DFT results

Compound & Space group & Case & Method & Computed band-gap energy [eV] \\
\hline
PbZnSSe & No. 156 & under uniaxial strain of +3% in the [0001] direction, other dimensions fixed & HSE06@PBE & 1.06 \\
BaSrZn$_{2}$O$_{2}$S$_{2}$ & No. 38 & - & r2SCAN+rVV10 & 2.71 \\